Computed values

Within r2SCAN+rVV10, the band of the antisymmetric deformation of CH3 bonded to N (the higher in wavenumber of 2 such; 2 modes per cell) at the reacting site after the step SiMe3(NMe2) → SiMe3* + NMe2* on bare AlN(10-10) (0.9 nm² cell) (remark: the product may have lower forms) is found to have a harmonic wavenumber (intensity-weighted mean) of 1493 cm-1 and a harmonic wavenumber with D in place of H of 1076 cm-1.
gaseous BaH (name: barium monohydride) was studied in binary-encounter-Bethe (BEB) theory on Hartree-Fock orbitals with an ωB97M-V threshold (remark: not checked against measurements; too low, as an outer core shell is left out), where its peak total electron-impact ionization cross section equals 9.22 Å² and its electron energy at the peak of the ionization cross section equals 26 eV.
The reaction Si-O + NH3 → Si-NH2 + H-O of one molecule with one Si-O bond in BPSG (Si28B6P4O75 model, Si:B:P = 14:3:2) (at one 1.63 Å bond picked for a low transition state, with the attacked Si bonded to 4 O, and the leaving O to 1 P and 1 Si at an angle of 151° to the bond) was studied in rev-vdW-DF2 on r2SCAN+rVV10 geometries (remark: the same calculation in r2SCAN+rVV10 missed its lab check on reaction energies; the glass is a bond-switching model), where its reaction energy (from the free gas and the empty glass, negative if favourable) equals -0.01 eV.
Within r2SCAN, an O atom (bonded to 3 Ga; 3.18 Å from the defect) at an O vacancy holding one H (charge +1; as H on metal; the missing O was bonded to 2 Ga and 1 Zn; nearest metals Zn at 1.9 Å, Ga at 2.1 Å, Ga at 2.2 Å, Ga at 3.2 Å and Zn at 3.2 Å) in amorphous Ga-Zn-O with Ga:Zn = 1:1 (remark: such values missed their lab check; a learned potential made the glass) is found to have a quadrupole coupling C_Q of ¹⁷O of 5.36 MHz and a field-gradient asymmetry η of 0.53.
Within B2GP-PLYP-D3(BJ)//ωB97X-D3(BJ), the gas-phase ion-pair formation e⁻ + SiF3(SMe) → SiF3⁻ + SMe⁺ + e⁻ (remark: not checked against measurements) is found to have a thermochemical threshold energy at 0 K of 10.75 eV.
nantokite (CuCl) was studied in rev-vdW-DF2 (remark: not checked against measurements; has imaginary modes), where its harmonic enthalpy of formation at 298 K (from solid Cu and Cl2 gas at 1 bar) equals -0.491 eV/atom.
The reaction Ru(tmm)(CO)3 → Ru(tmm)(CO)2* + CO (Ru(tmm)(CO)3 = tricarbonyl(trimethylenemethane)ruthenium) on amorphous MoO3, OH coverage 4.1 nm⁻² (native MoOx model) (1.46 nm² cell, gas at 10 Pa) was studied in transition-state theory on HSE06-D3(BJ)//r2SCAN+rVV10 (remark: r2SCAN+rVV10 missed its lab check on sticking probabilities; a lower path may exist; its electronic state is in doubt; may be too low, as electrons probably enter the slab's coarsely sampled conduction band; one patch of a glass that a learned potential made; with estimated vibrations), where its log10 of the net rate per site in s⁻¹, ignoring competing reactions (150 °C) equals -16.4, its log10 of the net rate per site in s⁻¹, ignoring competing reactions (250 °C) equals -13.3, its log10 of the net rate per site in s⁻¹, ignoring competing reactions (350 °C) equals -11.2 and its log10 of the net rate per site in s⁻¹, ignoring competing reactions (450 °C) equals -9.6.
Within harmonic transition-state theory on optB88-vdW//rev-vdW-DF2, dissociation of adsorbed MoOCl2 into MoCl2* and O* on Si-terminated t-MoSi2(112) (tetragonal) (remark: the same calculation in rev-vdW-DF2 missed its lab check on barriers) is found to have a log10 of the forward rate constant in s⁻¹ (200 °C) of 9.7, a log10 of the forward rate constant in s⁻¹ (300 °C) of 10.2, a log10 of the forward rate constant in s⁻¹ (400 °C) of 10.6 and a log10 of the backward rate constant in s⁻¹ (300 °C, per site at unit coverages) of 5.1.
Within r2SCAN+rVV10, the removal of one surface atom as H2O(g) on restructured β-Ga2O3(010) surface, fluorinated with terminal and bridge-bonded F, onto which 5.8 HF per nm² have been adsorbed (1.37 nm² cell) (remark: not checked against measurements; a rebuilt layer, which a real surface needn't reach; an upper bound) is found to have a removal energy (at the easiest site found, with any ligands taken from the surface) of 1.42 eV.
Within r2SCAN, wurtzite Al0.75Sc0.25N doped with 8.33% B on the cation sites (stress-free, one quasi-random Al32Sc12B4N48 cell, uniform polarization reversal through the layered hexagonal structure) (remark: not checked against measurements) is found to have a switching barrier of 174.3 meV per formula unit and an energy of the reversed state relative to the start, with the dopants left in place of 12.4 meV per formula unit.
Ge on W's site in W (Im-3m) was studied in r2SCAN + defect scattering theory (remark: spin-orbit coupling would change it), where its residual resistivity in the dilute limit equals 9.36 μΩ cm per at.%.
interstitial H near the interface of SiO2 on Si0.75Ge0.25(110) strained to Si (0.1 Å into the Si0.75Ge0.25 from interface 2, bonded to 2 Si at charge +1, bonded to 1 Si at charge -1) was studied in HISS (remark: one site in one model; its depth differs with its charge; the same calculation in HSE06 missed its lab check), where its effective correlation energy U (charge 0) equals -0.40 eV.
Within CCSD(T)//ωB97X-D3(BJ), the gas-phase dissociation AlCl(NMe2) → AlCl + NMe2 (remark: not checked against measurements) is found to have a bond dissociation energy at 0 K of 1.93 eV.
the reaction Ru(acac)(CO)2* → Ru(CO)2* + acac* on Ru(0001) (acac: acetylacetonate) was studied in harmonic transition-state theory on rev-vdW-DF2 (remark: this method missed its lab check on barriers), where its log10 of the forward rate constant in s⁻¹ (200 °C) equals 4.8, its log10 of the forward rate constant in s⁻¹ (300 °C) equals 6.5, its log10 of the forward rate constant in s⁻¹ (400 °C) equals 7.7 and its log10 of the backward rate constant in s⁻¹ (300 °C, per site at unit coverages) equals 7.5.
Ni segregated at the Σ5 (310)[001] symmetric tilt grain boundary in fcc Rh (most stable site, one solute atom per 0.91 nm²) was studied in r2SCAN, where its shortest Ni-Rh distance from the solute equals 2.41 Å, its Bader charge of the Ni solute equals 0.21 e, its Hirshfeld magnetic moment of the Ni solute equals 0.66 μB and its Voronoi volume of the Ni solute equals 13.6 Å³.
Within detailed balance with unit sticking on RPBE//rev-vdW-DF2, MoBr4 on Mo(110) (remark: the same calculation in rev-vdW-DF2 missed its lab check on binding energies; some starts fell apart, so it may be short-lived) is found to have a log10 of the desorption rate constant in s⁻¹ (200 °C) of -24.5, a log10 of the desorption rate constant in s⁻¹ (300 °C) of -17.1 and a log10 of the desorption rate constant in s⁻¹ (400 °C) of -12.0.
Substitutional Ag neighboring an interstitial H atom in Si (charge -1, Cs symmetry, local vibrational mode: the 2nd highest of 2) was studied in r2SCAN, where its isotope shift of the harmonic wavenumber (D in place of the defect's H) equals -340.9 cm-1, its harmonic H/D wavenumber ratio (D in place of the defect's H) equals 1.392 and its isotope shift of the harmonic wavenumber (³⁰Si in place of ²⁸Si at a Si 1.55 Å from the defect's H) equals -0.9 cm-1.
O-deficient, Lu-doped monoclinic Hf0.5Zr0.5O2 (P21/c), 6.25% of cation sites holding Lu and 1.56% of O sites empty for charge neutrality (clamped to the polar phase's (001) plane at -2% biaxial strain, in its own lowest orientation, one quasi-random Hf15Zr15Lu2O63 cell) was studied in r2SCAN+rVV10, where its effective coordination number of Lu equals 6.3, its mean bond length of Lu equals 2.183 Å, its effective coordination number of Hf equals 6.6, its mean bond length of Hf equals 2.107 Å, its effective coordination number of Zr equals 6.6 and its mean bond length of Zr equals 2.120 Å.
NH3-induced splitting of Si(OSiH3)F2-OSiH3 (SiO2 model cluster) at its Si–O bond under aqueous conditions (3 further explicit waters, etchant at 1 mol/L, associative path) was studied in ωB97M-V/SMD//B3LYP-D4 (remark: this method missed its lab check), where its Gibbs energy of the third intermediate relative to the separated reactants (adduct, 25 °C) equals 42.2 kJ/mol, its Gibbs energy of the fourth transition state relative to the separated reactants (Si-O breaks, 25 °C) equals 46.7 kJ/mol and its Gibbs energy of the product complex relative to the separated reactants (25 °C) equals 23.0 kJ/mol.
a rutile TiO2 supercell (8 formula units) with 1 Ge substituting for Ti ((110) film clamped to the lattice of SnO2, space group P1) was studied in DD-PBE0 on r2SCAN+rVV10 geometries (remark: not checked against measurements; for one orientation of the dopants), where its theoretical band gap equals 3.3 eV.
Within r2SCAN+rVV10, HfO2 (polar orthorhombic Pca2₁) doped with Be on 3.12% of the cation sublattice and charge-balanced by vacancies on 1.56% of O sites (stress-free, one quasi-random Hf31BeO63 cell) is found to have a mean Born effective charge of Be of 1.98 e, a mean Born effective charge of Hf of 5.19 e and a mean Born effective charge of O of -2.58 e.
the reaction Al(CH3CH(CH2)CH3)2(dmap)* → Al(CH3CH(CH2)CH3)(dmap)* + CH3CH(CH2)CH3* on Al-terminated θ-CuAl2(001) (dmap: 1-dimethylamino-2-propoxide) was studied in optB88-vdW//rev-vdW-DF2 (remark: this method puts whole depositions too far uphill), where its reaction energy (each species adsorbed separately) equals -0.30 eV.
a single Ru adatom on Co(0001) with 0.25 ML Ti substituted into the top layer was studied in transition-state theory on RPBE (remark: not checked against measurements; the added element's arrangement is assumed), where its rate per path of hopping in the easiest direction (25 °C) equals 610 s⁻¹, its rate per path of hopping in the easiest direction (100 °C) equals 52000 s⁻¹, its rate per path of hopping in the easiest direction (250 °C) equals 8.4e+06 s⁻¹ and its rate per path of hopping in the easiest direction (400 °C) equals 1.4e+08 s⁻¹.
the gas-phase dissociative ionization e⁻ + CH3CO → CO + CH3⁺ + 2 e⁻ (parent molecule: acetyl radical) was studied in B2GP-PLYP-D3(BJ)//ωB97X-D3(BJ) (remark: not checked against measurements), where its thermochemical threshold energy at 0 K equals 10.24 eV.